Within SG4, hexagonal GeO2 ((0001)-plane biaxial strain: +1.5%) is found to have an energy relative to the unstrained cell of 0.744 meV/atom and a mean in-plane stress, positive in tension of 0.917 GPa. LaPtAuIn in R3m was studied in GGA-PBEsol, where its bulk modulus equals 89 GPa. LiNbO3-type PbNiO3 was studied in DFT-LDA (remark: doubtful: it includes the strain energy of another functional's geometry), where its formation energy equals -1.2 eV per atom. CuNiCo in P3m1, No. 156 was studied in PBEsol+SOC, where its density of states within about 0.2 eV of the Fermi level equals 1.097 states/eV per atom, its largest spin moment on one atom equals 1.620 μB and its largest orbital moment on one atom, in size equals 0.071 μB.